crystal  symmetry  case  theory  remark  result
reaction NH₂* + O* → NH* + OH* on the Ir(111) surface  -  -  rev-vdW-DF2  not checked against measurements  surface reaction energy ΔE, each adsorbate in its own cell 0.04 eV
indium gallium zinc oxide  P2/m  Mg-O pair (Mg(Zn)–Oᵢ), Ga/Zn row ordering, q = +2  DFT-r2SCAN  such values missed their lab check  initial-state O 1s core-level binding-energy shift relative to the perfect crystal (single atom 3.3 Å from the defect center, lower value of the 2 inequivalent sites at that distance) 0.18 eV; initial-state O 1s core-level binding energy shift relative to the pristine crystal for an atom 3.3 Å from the defect center (higher value of 2 inequivalent site types at that distance) 0.50 eV; initial-state chemical shift of the oxygen 1s binding energy for one atom 3.4 Å from the centre of the defect, referenced to the perfect lattice 0.51 eV; initial-state chemical shift of the oxygen 1s binding energy for one atom 3.6 Å from the centre of the defect, referenced to the perfect lattice 0.80 eV; initial-state chemical shift of the oxygen 1s binding energy for one atom 3.8 Å from the centre of the defect, referenced to the perfect lattice 1.10 eV; initial-state chemical shift of the oxygen 1s binding energy for one atom 4.0 Å from the centre of the defect, referenced to the perfect lattice 0.97 eV
α-cristobalite SiO2(101) with 4.9 NH2 per nm²  -  etch step (*O)3Si(NH2) + HF(g) + NH3(g) → (*O)2SiF(NH2) + *OH + NH3(g) (HF breaking the Si-O back bond, with NH3 as the proton's relay), simulation box with 1.63 nm² in-plane area  r2SCAN+rVV10  the surface is metastable, as it has a lower form  zero-point energy term ΔZPE in the reaction barrier from the adsorbed state 0.02 eV; transition-state ZPVE relative to that of the separated reactants 0.18 eV; ZPE correction to the coadsorption energy of both molecules before reaction 0.17 eV; change in zero-point energy from isolated reactants to isolated products 0.12 eV
baddeleyite-type hafnium(IV) oxide  -  C-N pair (C(O)–N(O)), charge +3, on the O site with 3 Hf at 2.04 to 2.14 Å, atom: N with 1 C at 1.18 Å and 3 Hf at 2.33 to 2.77 Å, part of the defect  HSE06 ΔSCF on r2SCAN geometries  such values missed their lab check  N 1s core-level binding energy shift relative to substitutional N on the O site in charge state -1 5.13 eV